Calculated properties

* BaPd$_2$SbP (space group I4/mmm), (101) facet, Pd termination above Ba and, on the other side, Ba termination above P: DFT-r2SCAN mean surface excess energy per unit area 0.89 J m⁻², isotropic part of the mean tensile surface stress 1.1 N/m